Computed values

At the r2SCAN+rVV10 level, Mg2Ga2PN5 (Pc) shows a mean atomic volume of 11.0 Å3/atom.